{"compound": "Ni4N", "space_group": "Pm-3m", "method": "r2SCAN", "interband ε2 (3 eV)": 11, "interband ε2 (5 eV)": 8.4}